Simulation summary

cubic zinc monosulfide (ZnS) (F-43m), under uniaxial tension along [100], all other stress components relaxed / r2SCAN / volume change (at 1% tensile strain) 0.2 % / volume change (at 2.5% tensile strain) 0.6 % / volume change (at 5% tensile strain) 1.3 % / volume change (at 7.5% tensile strain) 2.0 % / volume change (at 10% tensile strain) 2.8 % / volume change (at 12.5% tensile strain) 3.7 %
PtSi (Pnma), MnP-type structure, axes b < a < c, in shear on (010) along [100], other stresses relaxed / r2SCAN (remark: in r2SCAN the structure is unstable, or nearly so, even before it's strained; the structure may change to another form before the highest stress) / volume change (at 30.6% shear strain) 5.2 % / volume change (at 31.5% shear strain) 5.6 % / volume change (at 35% shear strain) 6.6 % / volume change (at 38.5% shear strain) 7.2 % / volume change (at 42% shear strain) 7.2 %
CuAl2 (I4/mcm), C16 structure, in tension along [110], other stresses relaxed / r2SCAN / volume change (at 1% tensile strain) 0.5 % / volume change (at 2.5% tensile strain) 1.3 %
hexagonal titanium disilicide (TiSi2) (P6222), C40 phase, under uniaxial tensile stress along [0001] / r2SCAN / volume change (at 1% tensile strain) 0.8 % / volume change (at 2.5% tensile strain) 2.0 % / volume change (at 5% tensile strain) 4.1 % / volume change (at 7.5% tensile strain) 6.3 % / volume change (at 10% tensile strain) 8.5 %
TaAl3 (I4/mmm), D022 structure, in compression along [110], other stresses relaxed / r2SCAN (remark: past the first instability in r2SCAN) / volume change (at 26% compressive strain) -20.6 % / volume change (at 28% compressive strain) -22.3 % / volume change (at 30% compressive strain) -23.6 %
tetragonal silicon(IV) oxide (SiO2) (P41212), tetragonal α-cristobalite, [100] shear on (010) planes, relaxed in all other stresses / r2SCAN (remark: past the peak, where the crystal may have given way; past the first instability in r2SCAN) / volume change (at 56.9% shear strain) -17.7 %
Ru (P63/mmc), in shear on (10-11) along [-12-10], other stresses relaxed / r2SCAN / volume change (at 1.4% shear strain) 0.0 % / volume change (at 3.5% shear strain) 0.1 % / volume change (at 7% shear strain) 0.3 % / volume change (at 10.5% shear strain) 0.7 %
NbN (Fm-3m), in biaxial tension in (100), equal strains in the plane, free along its normal / r2SCAN (remark: in r2SCAN the structure is unstable, or nearly so, even before it's strained) / volume change (at 0.8% biaxial strain) 1.3 % / volume change (at 2% biaxial strain) 3.2 % / volume change (at 4% biaxial strain) 6.4 % / volume change (at 6% biaxial strain) 9.7 % / volume change (at 8% biaxial strain) 13.0 % / volume change (at 10% biaxial strain) 16.3 %